compound & symmetry & method & result \\
\hline
Ba3Hf2Se7 & #65 & hybrid DFT (HSE06) & calculated smallest direct gap 1.09 eV; calculated E_g^SOC 0.91 eV; calculated direct gap E_g,dir with spin-orbit coupling included 0.91 eV \\
Na5Tb4Si4O16F & #82 & DFT (r2SCAN) & shear modulus 54.1 GPa; Young's modulus E 141 GPa; Poisson's ratio 0.30; ρ_calc 5.20 g cm⁻³; bulk modulus (K) 117 GPa; elastic anisotropy (universal index) 0.11 \\
Hf8Co3Cu & C222 & DFT (r2SCAN) & hafnium 5d density of states at the Fermi energy per eV per hafnium atom 0.78; cobalt 3d density of states at the Fermi energy per eV per cobalt atom 0.60; copper 3d density of states at the Fermi energy per eV per copper atom 0.13 \\
CuMg4Al9Si9O36 & #3 & DFT (r2SCAN) & n-type DOS effective mass 0.76 mₑ; N_c at room temperature 1.6e+19 cm^-3; CB1–CB2 separation 1.55 eV; hole density-of-states effective mass 21 mₑ; effective density of states in the valence band at room temperature 2.5e+21 cm^-3; energy separation between the two highest valence bands 0.48 eV \\